Formula	Case	Theory	Remark	Apparent barrier (transition state vs. separated reactants) [eV]	E_a from the adsorbed state [eV]	Change in transition-state energy due to the inhibitor (inhibited − uninhibited, most favorable site on each) [eV]	Adsorbed-product state energy with respect to the isolated reactants [eV]	Overall energy change of reaction from isolated reactants to isolated products [eV]
amorphous SiO2 surface with an OH density of 4.1 nm⁻²	reaction O-H* + Hf(MeCp)2Me(OMe) → O-Hf(MeCp)2(OMe)* + CH4 (Hf(MeCp)2Me(OMe) = methoxo(methyl)bis(methylcyclopentadienyl)hafnium) at a full inhibitor layer of bis(dimethylamino)dimethylsilane (bound by SiMe2(NMe2)2 + H* → SiC4H12N* + C2H7N; 2.1 per nm²), surface cell area 1.45 nm²	optB88-vdW//r2SCAN+rVV10	not checked against measurements; one patch of a glass that a learned potential made; the slab has a lower form	0.27	1.55	1.33	-0.48	-1.23